Computed values

compound; symmetry; functional; result
BaAu7Ge2; Cmmm; DFT-r2SCAN; product of resistivity and electron mean free path along the least favourable axis 26.2 ×10⁻¹⁶ Ω m²
YSc2Rh; Pnma; DFT-r2SCAN; "product of resistivity and electron mean free path along the least favourable axis 31.6 ×10⁻¹⁶ Ω m²; transport spin polarization P_t -5 %"
Zr2CuIn; I4/mmm; DFT-r2SCAN; product of resistivity and electron mean free path along the least favourable axis 21.7 ×10⁻¹⁶ Ω m²
Cu2GeTe2Se; Imm2; r2SCAN+rVV10; product of resistivity and electron mean free path along the least favourable axis 74.1 ×10⁻¹⁶ Ω m²
Ta3Fe2; P4/mmm; DFT-r2SCAN; "product of resistivity and electron mean free path along the least favourable axis 26.9 ×10⁻¹⁶ Ω m²; transport spin polarization P_t 22 %"
La4IrAsTe2; P2/m; r2SCAN+rVV10; "product of resistivity and electron mean free path along the least favourable axis 56.2 ×10⁻¹⁶ Ω m²; transport spin polarization P_t -2 %"
SbAs2P; Pm; r2SCAN+rVV10; product of resistivity and electron mean free path along the least favourable axis 217 ×10⁻¹⁶ Ω m²
La3Pd5; P-62m; DFT-r2SCAN; product of resistivity and electron mean free path along the least favourable axis 33.3 ×10⁻¹⁶ Ω m²